| Compound | Case | Theory | Remark | Shortest distance from the molecule's Mo to an inhibitor's O [Å] | z(Mo, precursor) − z(top heavy atom, undisturbed layer) [Å] | net Bader charge of the adsorbed molecule [e] |
|---|---|---|---|---|---|---|
| amorphous SiO<sub>2</sub> with 4.1 OH per 100 Å² of surface | MoCl5 adsorbed on a full inhibitor layer of HCOOH (bound by HCOOH + OH* → CHO2* + H2O; 4.1 per nm²), less one molecule per cell,, 1.45 nm² of surface per supercell | r2SCAN+rVV10 | one patch of a glass that a learned potential made; the slab has a lower form | 2.29 | -0.5 | -0.05 |